{"compound": "loss of one O atom from adsorbed CF₃C(O)O to the Ru(0001) surface, leaving CF₃CO* and O*", "method": "r²SCAN+rVV10//rev-vdW-DF2", "remark": "not checked against measurements", "ΔE_rxn (species adsorbed separately) [eV]": -0.51}
{"compound": "reaction of adsorbed N(CH₃)₂ with adsorbed NH₃ to form adsorbed HN(CH₃)₂ and NH₂ on Mo(111)", "method": "optB88-vdW//rev-vdW-DF2", "remark": "not checked against measurements", "ΔE_rxn (species adsorbed separately) [eV]": -0.11}
{"compound": "hydroxylated monoclinic ZrO2(-111), with 4.5 bridging OH per nm²", "system": "reaction Ru(dmbd)(CO)3 → Ru(dmbd)(CO)2* + CO (Ru(dmbd)(CO)3 = tricarbonyl(2,3-dimethylbutadiene)ruthenium), 1.33 nm² cell", "method": "rev-vdW-DF2//r²SCAN+rVV10", "remark": "not checked against measurements", "final-state energy with products adsorbed, relative to reactants at infinite separation [eV]": 0.54, "reaction energy between isolated reactants and isolated products [eV]": 0.63, "product desorption energy [eV]": 0.09}
{"compound": "loss of one H atom from adsorbed RhH(PF₃)₃ to the Rh(111) surface, leaving Rh(PF₃)₃* and H*", "method": "optB88-vdW//rev-vdW-DF2", "remark": "this method puts whole depositions too far uphill; a bond is so stretched that an adsorbate may be little more than its pieces", "ΔE_rxn (species adsorbed separately) [eV]": -0.35}
{"compound": "the reaction CCHCHC* + O* → CCHCC* + OH* on W(110)", "method": "r²SCAN+rVV10//rev-vdW-DF2", "remark": "not checked against measurements", "ΔE_rxn (species adsorbed separately) [eV]": 1.30}
{"compound": "the reaction SiH3Br* → SiH2Br* + H* on Si-terminated NbSi2(10-12)", "method": "RPBE//rev-vdW-DF2", "remark": "not checked against measurements", "ΔE_rxn (species adsorbed separately) [eV]": -0.47}
{"compound": "the reaction HCO* → CO* + H* on Si-terminated hexagonal MoSi2(10-11)", "method": "r²SCAN+rVV10//rev-vdW-DF2", "remark": "not checked against measurements", "ΔE_rxn (species adsorbed separately) [eV]": -0.06}
{"compound": "the reaction SiCH3* + H* → CH4* + Si* on Ru/Si-terminated CsCl-type RuSi(110)", "method": "RPBE//rev-vdW-DF2", "remark": "not checked against measurements", "ΔE_rxn (species adsorbed separately) [eV]": 0.35}
{"compound": "(101) surface of α-cristobalite SiO₂ with 4.9 Q³ silanols per nm²", "system": "reaction O-SiH2I* + NH2 → O-SiHI* + NH3 (hydrogen abstraction by a radical; following O-H* + SiH2I2 → O-SiH2I* + HI; the grafted Si is bonded to one O of the surface), 1.63 nm² cell", "method": "RPBE//r²SCAN+rVV10", "remark": "not checked against measurements", "reaction energy with reactants and products at infinite separation [eV]": -1.04, "reaction energy ΔE_r before product desorption, referenced to the separated reactants [eV]": -1.36, "desorption energy E_des of the gaseous product [eV]": 0.32}
{"compound": "dissociation of adsorbed HI into adsorbed H and I on Al-terminated Al₃Ti(110)", "method": "RPBE//rev-vdW-DF2", "remark": "not checked against measurements", "ΔE_rxn (species adsorbed separately) [eV]": -1.28}
{"compound": "the reaction SiN(C(CH3)(NCH(CH3)2))(CH(CH3)2)* → iPr-amd* + Si* on Ni/Si-terminated NiSi(111)", "system": "iPr-amd: N,N'-diisopropylacetamidinate", "method": "rev-vdW-DF2", "remark": "not checked against measurements", "ΔE_rxn (species adsorbed separately) [eV]": -0.26}
{"compound": "H-covered Si(001)-2×1", "system": "reaction H* + H* → H2(g) (recombinative desorption) with one atom from each of two neighbouring top atoms that aren't dimerised (GeH-H and GeH-H), 2.36 nm² cell", "method": "HSE06-D3(BJ)//r²SCAN+rVV10 with a CCSD(T) cluster correction", "remark": "not checked against measurements", "energy of reaction to the separated products [eV]": -0.07, "reaction energy ΔE before by-product desorption, products adsorbed [eV]": -0.10, "E_des of the gaseous product [eV]": 0.03}
{"compound": "Al(C₂H₅)F₂* → Al(C₂H₅)F* + F* on Al/Co-terminated CoAl(110)", "method": "optB88-vdW//rev-vdW-DF2", "remark": "this method puts whole depositions too far uphill", "ΔE_rxn (species adsorbed separately) [eV]": 0.59}
{"compound": "decomposition of adsorbed CHNH₂ to adsorbed CHNH and adsorbed H on the nitrogen-terminated (101̄1) face of ε-TaN", "method": "r²SCAN+rVV10//rev-vdW-DF2", "remark": "not checked against measurements", "ΔE_rxn (species adsorbed separately) [eV]": -1.51}